Computed values

We ran vdW-DF-cx on MnAu5 (P-62m) and found that its enthalpy of formation is 0.0 eV per atom.

When KLiZnTe2 (P3m1) is calculated with DFT (PBEsol), the enthalpy of formation is -0.8 eV per atom.

We ran hybrid DFT (HSE06) on Pd6Ge2Si (P-62m) (remark: doubtful: it includes the strain energy of another functional's geometry) and found that its enthalpy of formation is -0.8 eV per atom.

We ran hybrid DFT (HSE06) on α-VIr (Cmmm) and found that its enthalpy of formation is -0.7 eV per atom.

We ran PET-OMat-S (machine-learned potential) on Pt8Pd (I4/mmm) and found that its enthalpy of formation is 0.0 eV per atom.

When ZnCd4S2Te3 (R3m) is calculated with LAK (remark: doubtful: it includes the strain energy of another functional's geometry), the enthalpy of formation is -0.7 eV per atom.

We ran hybrid DFT (HSE06) on BaMgO2 (P4/nmm) and found that its enthalpy of formation is -2.7 eV per atom.

When V3Ta2NbC6 (P4mm) is calculated with SevenNet-0 (machine-learned potential), the enthalpy of formation is -0.5 eV per atom.

When Ga4B3Sb7 (R3m) is calculated with PET-OMAD-S (machine-learned potential), the enthalpy of formation is 0.2 eV per atom.

We ran DFT (r2SCAN) on Rb2AuF (R-3m) and found that its enthalpy of formation is -1.5 eV per atom.

When Na2GeCl4 (Cmmm) is calculated with TM, the enthalpy of formation is -1.5 eV per atom.

When Mg2Cd4Se5Te (P3m1) is calculated with PET-OMat-S (machine-learned potential), the enthalpy of formation is -0.8 eV per atom.

When BClBrI (P21/m) is calculated with r2SCAN+D3(BJ), the enthalpy of formation is -0.8 eV per atom.

When Sn2GeSi (P-6m2) is calculated with SevenNet-l3i5 (machine-learned potential), the enthalpy of formation is 0.1 eV per atom.

When TaWSi2C4 (P3m1) is calculated with SG4, the enthalpy of formation is 0.1 eV per atom.

When TiMoGeC3 (P3m1) is calculated with PET-OMat-S (machine-learned potential), the enthalpy of formation is 0.3 eV per atom.

We ran MACE-MPA-0 (machine-learned potential) on Ti6BSb2 (P-62m) and found that its enthalpy of formation is -0.5 eV per atom.

When Sc2RuCo (Fm-3m) is calculated with hybrid DFT (HSE06) (remark: doubtful: it includes the strain energy of another functional's geometry), the enthalpy of formation is -0.5 eV per atom.

When BaCd2 (P6/mmm) is calculated with DFT (PBEsol), the enthalpy of formation is -0.3 eV per atom.

We ran AM05 on NbVF6 (I4/mmm) (remark: doubtful: it includes the strain energy of another functional's geometry) and found that its enthalpy of formation is -2.7 eV per atom.

We ran DFT (r2SCAN) on Cs2RbGaF6 (R-3) (remark: doubtful) and found that its enthalpy of formation is -3.1 eV per atom.

We ran N12 on Ca2PdCuAl4 (Amm2) and found that its enthalpy of formation is -0.5 eV per atom.

When ZrNbTi2Si4 (Pm) is calculated with DFT (PBEsol), the enthalpy of formation is -0.8 eV per atom.

We ran DFT (r2SCAN) on RbTl2CO3F (P21/m) and found that its enthalpy of formation is -1.7 eV per atom.